First-principles data

delafossite AlCuO2 (space group R-3m), temperature: 300 | Boltzmann equation in r2SCAN | isotropic average of the lattice thermal conductivity at 300 K at the r2SCAN level: 62.9 W/(m·K) | worst-direction phonon thermal conductivity k_ph at 300 K (Boltzmann transport, r2SCAN): 56.45 W/(m·K) | lattice thermal conductivity anisotropy ratio κ_max/κ_min at 300 K (BTE, r2SCAN): 1.34 | mean ratio of phonon line width to phonon frequency at 300 K (DFT-BTE, r2SCAN): 1.73 % | off-diagonal share of the lattice thermal conductivity at 300 K from r2SCAN Boltzmann transport: 0.24 % [observed: thermal conductivity = 3.5 W/(m K) (delafossite, 298 K, bulk material)]
Ru3VC (space group Pm-3m) | r²SCAN | TD-DFT optical penetration depth δ_p at λ = 30.4 nm: 18.0 nm | TD-DFT optical penetration depth δ_p at λ = 58.4 nm: 5.1 nm | TDDFT reflectance at 30.4 nm: 0.69 % | TDDFT reflectance at 58.4 nm: 29.6 %
Cd3Cs2Te4 (space group Ibam) | r2SCAN+rVV10 | K_0: 20 GPa
Ga14Zn3Ta2Ge (space group R-3m) | r²SCAN | width of the photon-energy interval showing hyperbolic behaviour: 0.00 eV | C*: 2 | L* colour parameter: 88 | a* value: 1 | CIE b*: -1 | minimum ħω_p over polarizations: 3.82 eV
ScOI (space group C2/m) | r2SCAN+rVV10 | mass per unit volume: 4.67 g cm⁻³ | decomposition energy (negative if stable): -25 meV/atom | E_coh per atom: 5.68 eV/atom
AlSiCN (space group P3m1) | MPB, on r2SCAN with the gap of HSE06 | shortest anomalous-dispersion wavelength λ_min of a waveguide: 525 nm
Fe3O2F4 (space group P42/mnm) | r2SCAN+U | calculated E_g: 1.30 eV
ScCuAl4 (space group P4/mmm) | phonons alone in r2SCAN, at 300 K | r2SCAN electron mean free path at 300 K: 15.7 nm
Ga2CoCr (space group P21/c) | r²SCAN | elastic shear modulus: 56 GPa | Young's modulus of elasticity: 144 GPa
BePtSc (space group Cmcm) | r²SCAN | net magnetic moment μ: 0.00 μB per atom
InRh2Sc (space group I4/mmm) | r²SCAN | ρ(300 K) for 8 nm × 8 nm wire (r2SCAN, SOC-corrected where applicable): 28.4 micro-ohm cm | Drude relaxation time at 300 K (r2SCAN, with any spin-orbit correction): 37.3 fs | phonon contribution to the resistivity at 77 K from Ziman's formula with the r2SCAN functional and any spin-orbit coupling (SOC) correction: 2.60 micro-ohm cm | ħω_p (r²SCAN): 2.84 eV | temperature coefficient of the phonon-limited resistivity at 300 K (r2SCAN, with any spin-orbit correction): 0.361 % per K | resistivity anisotropy ρ_max/ρ_min (r2SCAN, with any spin-orbit correction): 1.53
Mo9In2Cu2Se11 (space group C2/c) | HSE06 | heat of formation: -0.54 eV/atom
CuP2 (space group P21/c) | r²SCAN | mass per unit volume: 4.35 g cm⁻³ | E_coh per atom: 3.72 eV/atom [observed: density = 4.2 g/cm³ (CuP2 type, 298 K)]
Mg4NiO5 (space group P-3m1) | r2SCAN+U (remark: the magnetic order is undecided) | maximum local moment m_max: 1.68 Bohr magnetons | saturation magnetization: 0.08 T | min(E_non-FM) − E_FM: -72 meV per magnetic atom
Sn3Zr3Sc2B (space group P63/mcm) | r²SCAN | heat of formation: -0.77 eV/atom
VBaCsO4 (111) (space group P212121) | r²SCAN | surface energy γ: 0.46 J m-2
BaYSbS4 (space group Pnma) | HSEsol | heat of formation: -1.66 eV/atom
Cu7Ni2Te12 (space group P-31m) | r²SCAN | minimum over directions of the r2SCAN phonon-limited resistivity ρ at 300 K: 70.12 micro-ohm cm | maximum-to-minimum directional resistivity ratio from the r²SCAN functional: 1.25 | phonon contribution to the resistivity at 77 K (Ziman formula, r2SCAN meta-GGA): 18.45 micro-ohm cm | phonon-limited (1/ρ)(dρ/dT) at T = 300 K from r2SCAN: 0.340 % per K | Drude momentum relaxation time at T = 300 K calculated with r²SCAN: 3.7 fs | ħω_p (r²SCAN): 4.07 eV
W3Gd2O12 (space group Ia-3d) | HSE06 | calculated E_g: 6.12 eV
rock-salt HgSe (space group Fm-3m) | r2SCAN+rVV10 | net magnetic moment μ: 0.00 μB per atom
BePt6Ir2Si3 (110) (space group Cmmm) | r²SCAN | surface energy γ: 1.97 J m-2
TlBaVO4 (space group Pnma) | r²SCAN | net magnetic moment μ: 0.00 μB per atom
Mo2WSnO8 (space group Cm) | r²SCAN | mass per unit volume: 7.61 g cm⁻³ | decomposition energy (negative if stable): 22 meV/atom | E_coh per atom: 5.81 eV/atom
YTe2S (space group Cmcm) | r2SCAN+rVV10 | heat of formation: -1.29 eV/atom